Calculated properties

With vdW-DF-C09, we obtain for Al₃BP₄ in P4̄3m an energy of mixing from AlP and BP in the F-43m structure of 154.5 meV/atom.
With PBEsol, we obtain for AlB3P4 in P-43m an energy of mixing from AlP and BP in the F-43m structure of 258.2 meV/atom.